{"formula": "rhodium copper silicide (Rh2CuSi)", "sg": "#123", "xc": "sX-LDA", "density of states within about 0.2 eV of the Fermi level [states/eV per atom]": 0.199, "mean Fermi velocity [10⁵ m/s]": 10.05}